First-principles data

crystal  case  theory  remark  result
Σ5 (310)[001] symmetric tilt CSL boundary in L1₂ Al3Sc with Al substituted by Si  one solute atom per 1.06 nm²  GGA-PBEsol  not checked against measurements  segregation energy at the most stable site, relative to a substitutional site in bulk Al3Sc (negative = favorable segregation) -0.49 eV
Si on the Sc site at the coincidence interface between Al3Sc(111) and Ta-terminated TaN(0001) in the WC structure  one solute atom per 0.87 nm², matched at 1:4 surface cells, rotated by 0°, TaN strained by -1.6% and -1.6%  RPBE  not checked against measurements; an idealized interface, with no sites tried inside the TaN  segregation energy at the most stable site, relative to a substitutional site in bulk Al3Sc (negative = favorable segregation) -0.96 eV
copper on Al sites in the Al3Sc(111) / N-terminated TiN(111) coincidence interface  substituting on the most compressed Al site, one solute atom per 0.87 nm², matched at 1:4 surface cells, rotated by 0°, TiN strained by -3.4% and -3.4%  r²SCAN  not checked against measurements; an idealized interface, with no sites tried inside the TiN  energy change on moving the solute from a substitutional site in bulk Al3Sc to the segregation site 0.84 eV
Si on the Sc site at the coincidence interface between Al3Sc(111) and O-terminated α-quartz SiO2(0001)  substituting for Sc 3.1 Å from the interface plane, one solute atom per 0.87 nm², matched at 3:4 surface cells, rotated by 30°, SiO2 strained by 1.7% and 1.7%  r²SCAN  not checked against measurements; an idealized interface, with no sites tried inside the SiO2; the partner has distorted; a lower structure may exist  energy change on moving the solute from a substitutional site in bulk Al3Sc to the segregation site -0.71 eV